Compound & Space group & System & Theory & Remark & Result \\
\hline
CuBi & P63/mmc & (11-20) surface, 8.7 Å film & DFT-PBEsol & - & ⟨d$_{NN}$⟩ 2.621 Å; film thickness (nucleus to nucleus) 6.419 Å; minimum interatomic distance 2.545 Å \\
rhombohedral ordered Ga$_{0.75}$Al$_{0.25}$P$_{0.25}$As$_{0.75}$ & R3m, rhombohedral & (11$\bar{2}$0) face, 4.0 Å thick & DFT-PBEsol & - & ⟨d$_{NN}$⟩ 2.361 Å; film thickness (nucleus to nucleus) 2.577 Å; minimum interatomic distance 2.289 Å \\
NaTl-type CdLi & - & (111) face, 3.8 Å thick & DFT-PBEsol & - & ⟨d$_{NN}$⟩ 2.790 Å; film thickness (nucleus to nucleus) 2.811 Å; minimum interatomic distance 2.769 Å \\
orthorhombic TiSiO$_{4}$ & Cmmm, orthorhombic & (010) face, 12.6 Å thick & DFT-r2SCAN & - & ⟨d$_{NN}$⟩ 1.802 Å; film thickness (nucleus to nucleus) 11.95 Å; minimum interatomic distance 1.693 Å \\
rhombohedral ordered Ba$_{0.2}$Sr$_{0.8}$ & R$\bar{3}$m, rhombohedral & (10$\bar{1}$1) face, 10.9 Å thick & DFT-r2SCAN & - & ⟨d$_{NN}$⟩ 4.227 Å; film thickness (nucleus to nucleus) 10.36 Å; minimum interatomic distance 4.197 Å \\
Cd2ZnSeTe2 & Imm2 & (010) surface, 4.3 Å film & DFT (LDA) & - & ⟨d$_{NN}$⟩ 2.559 Å; film thickness (nucleus to nucleus) 3.098 Å; minimum interatomic distance 2.454 Å \\
tetragonal ordered Hf$_{0.5}$Zr$_{0.5}$Se$_{2}$ & I$\bar{4}$m2, tetragonal & (100) face, 7.9 Å thick & DFT-PBEsol & - & ⟨d$_{NN}$⟩ 2.547 Å; film thickness (nucleus to nucleus) 6.392 Å; minimum interatomic distance 2.473 Å \\
epsilon-TaN & P$\bar{6}$2m, hexagonal & (10$\bar{1}$0) face, 11.9 Å thick & DFT (LDA) & - & ⟨d$_{NN}$⟩ 2.061 Å; film thickness (nucleus to nucleus) 10.06 Å; minimum interatomic distance 2.024 Å \\
RbTlSnF6 & P3m1 & (11-20) surface, 6.2 Å film & DFT-PBE & - & ⟨d$_{NN}$⟩ 2.139 Å; film thickness (nucleus to nucleus) 4.418 Å; minimum interatomic distance 1.982 Å \\
rhombohedral ordered Ga$_{0.5}$Al$_{0.5}$Sb & R3m, rhombohedral & (11$\bar{2}$0) face, 6.6 Å thick & DFT-PBE & - & ⟨d$_{NN}$⟩ 2.688 Å; film thickness (nucleus to nucleus) 4.926 Å; minimum interatomic distance 2.676 Å \\
Sn3GeS2Se6 & - & sheet & DFT-PBEsol & - & ⟨d$_{NN}$⟩ 2.566 Å; z$_{max}$ − z$_{min}$ of the atomic positions 3.168 Å; a 7.425 Å; lattice parameter b 12.84 Å; average distance from Sn to its 6 nearest neighbors 2.663 Å; average distance from Ge to its 6 nearest neighbors 2.559 Å \\
W & Im-3m & (110) surface, 4.5 Å film & DFT-PBEsol & - & ⟨d$_{NN}$⟩ 2.589 Å; film thickness (nucleus to nucleus) 2.053 Å; minimum interatomic distance 2.589 Å \\
beta-PbF$_{2}$ & - & (111) face, 6.8 Å thick & DFT-PBEsol & - & ⟨d$_{NN}$⟩ 2.410 Å; film thickness (nucleus to nucleus) 4.624 Å; minimum interatomic distance 2.369 Å \\
cubic intermetallic AuIn$_{2}$ & Fm$\bar{3}$m, cubic & (110) face, 4.7 Å thick & DFT-PBE & - & ⟨d$_{NN}$⟩ 2.885 Å; film thickness (nucleus to nucleus) 2.577 Å; minimum interatomic distance 2.885 Å \\
tetragonal intermetallic PtBi$_{2}$ & I4/mmm, tetragonal & (100) face, 8.5 Å thick & DFT-PBE & - & ⟨d$_{NN}$⟩ 2.882 Å; film thickness (nucleus to nucleus) 6.707 Å; minimum interatomic distance 2.750 Å \\
corundum-type Lu$_{2}$S$_{3}$ & - & (0001) face, 9.0 Å thick & DFT-r2SCAN & - & ⟨d$_{NN}$⟩ 2.623 Å; film thickness (nucleus to nucleus) 6.096 Å; minimum interatomic distance 2.557 Å \\
tetragonal zirconium nickel arsenide (ZrNi$_{4}$As$_{2}$) & P4$_{2}$/mnm, tetragonal & (001) face, 5.6 Å thick & DFT-PBEsol & - & ⟨d$_{NN}$⟩ 2.358 Å; film thickness (nucleus to nucleus) 4.028 Å; minimum interatomic distance 2.258 Å \\
intermetallic NiAl & - & thin film exposing the (110) face, approximately 10 Å thick, with Fe on the outermost Al sites & DFT-PBEsol & - & ⟨d$_{NN}$⟩ 2.429 Å; z$_{max}$ − z$_{min}$ of the atomic positions 8.097 Å; d$_{NN}$ between a substituted site and the rest of the film 2.453 Å \\
4H-ZnS & - & (10$\bar{1}$0) face, 6.7 Å thick & DFT-PBE & - & ⟨d$_{NN}$⟩ 2.259 Å; film thickness (nucleus to nucleus) 6.061 Å; minimum interatomic distance 2.207 Å \\
orthorhombic intermetallic Cu$_{3}$Al & Pmmn, orthorhombic & (100) face, 4.2 Å thick & DFT-PBE & - & ⟨d$_{NN}$⟩ 2.599 Å; film thickness (nucleus to nucleus) 2.193 Å; minimum interatomic distance 2.597 Å \\
CoNiSi4 & R-3m & (11-20) surface, 3.7 Å film & DFT (LDA) & - & ⟨d$_{NN}$⟩ 2.263 Å; film thickness (nucleus to nucleus) 2.021 Å; minimum interatomic distance 2.248 Å \\
tetragonal hafnium titanium nitride (HfTi$_{2}$N$_{3}$) & I4/mmm, tetragonal & (110) face, 4.4 Å thick & DFT-PBE & - & ⟨d$_{NN}$⟩ 2.090 Å; film thickness (nucleus to nucleus) 2.319 Å; minimum interatomic distance 2.076 Å \\
cubic intermetallic HfSn & P2$_{1}$3, cubic & (001) face, 11.2 Å thick & DFT-PBEsol & - & ⟨d$_{NN}$⟩ 2.921 Å; film thickness (nucleus to nucleus) 9.422 Å; minimum interatomic distance 2.896 Å \\
orthorhombic FeTeSe & Pmn2$_{1}$, orthorhombic & (100) face, 9.3 Å thick & DFT-PBEsol & doubtful & ⟨d$_{NN}$⟩ 2.321 Å; film thickness (nucleus to nucleus) 7.623 Å; minimum interatomic distance 2.211 Å \\
NaCuSe & P4/nmm & (100) surface, 4.0 Å film & DFT-PBEsol & - & ⟨d$_{NN}$⟩ 2.500 Å; film thickness (nucleus to nucleus) 2.217 Å; minimum interatomic distance 2.382 Å \\
tetragonal HfSrO$_{3}$ & - & (100) face, 5.7 Å thick & DFT-PBEsol & - & ⟨d$_{NN}$⟩ 2.081 Å; film thickness (nucleus to nucleus) 4.686 Å; minimum interatomic distance 1.920 Å \\
Ba2YNbO6 & Fm-3m & (110) surface, 9.0 Å film & DFT-PBE & - & ⟨d$_{NN}$⟩ 2.168 Å; film thickness (nucleus to nucleus) 8.602 Å; minimum interatomic distance 1.845 Å \\
rhombohedral ordered Hg$_{0.5}$Zn$_{0.5}$Se$_{0.5}$Te$_{0.5}$ & R3m, rhombohedral & (11$\bar{2}$0) face, 6.5 Å thick & DFT-PBEsol & - & ⟨d$_{NN}$⟩ 2.498 Å; film thickness (nucleus to nucleus) 4.665 Å; minimum interatomic distance 2.374 Å \\
orthorhombic lutetium lanthanum telluride (LuLaTe$_{6}$) & Amm2, orthorhombic & 2D sheet, number of layers: 2 & PBE+D3(BJ) & - & ⟨d$_{NN}$⟩ 3.107 Å; z$_{max}$ − z$_{min}$ of the atomic positions 21.96 Å; mean interlayer d-spacing 12.77 Å \\
monoclinic lanthanum lutetium yttrium oxide (LaLuY$_{2}$O$_{6}$) & Cm, monoclinic & (010) face, 5.5 Å thick & DFT-r2SCAN & - & ⟨d$_{NN}$⟩ 2.164 Å; film thickness (nucleus to nucleus) 4.517 Å; minimum interatomic distance 2.010 Å \\
CoNiCuSn & P21/m & (010) surface, 4.3 Å film & DFT-PBE & - & ⟨d$_{NN}$⟩ 2.483 Å; film thickness (nucleus to nucleus) 2.715 Å; minimum interatomic distance 2.250 Å \\
tetragonal LaC$_{2}$ & - & (001) face, 19.6 Å thick & DFT-PBEsol & - & ⟨d$_{NN}$⟩ 1.717 Å; film thickness (nucleus to nucleus) 17.55 Å; minimum interatomic distance 1.288 Å \\